Calculated properties

Crystal	Space group	Case	Theory	Remark	Result
zinc-blende CdTe	F-43m	Cl on Te's site next to a vacancy of Cd, charge -1, atom: Te with 3 Cd at 2.77 to 2.79 Å, 2.5 Å from the defect	r2SCAN ΔSCF	such values missed their lab check, which had only other elements	change in tellurium 3d binding energy from its perfect-crystal value -0.74 eV; initial-state term of ΔEB(Te 3d) (defective minus perfect crystal) -0.75 eV; final-state contribution to the Te 3d core-level shift relative to the perfect crystal 0.01 eV
monoclinic ZrO2	P21/c	Te on O's site, charge +2, on the O site with 3 Zr at 2.05 to 2.16 Å, atom: Te with 3 O at 2.17 to 2.64 Å and 7 Zr at 2.63 to 3.62 Å, part of the defect	PBEsol ΔSCF on r2SCAN geometries	such values missed their lab check, which had only other elements	ΔEB(Te 3d) relative to Te_O (q = 0) 2.18 eV
3C-GaP	-	Te–Si defect pair (Te_{P}–Si_{Ga}), charge 0, atom: Te with 3 Ga at 2.61 Å, part of the defect	r2SCAN ΔSCF	such values missed their lab check, which had only other elements; one k-point can split like atoms by about 0.3 eV	ΔEB(Te 3d) relative to Te_P (q = +1) -0.78 eV; initial-state Te 3d binding-energy shift with respect to the Te_P defect with charge +1 -0.82 eV; final-state contribution to the Te 3d core-level shift relative to Te on the P site in charge state +1 0.04 eV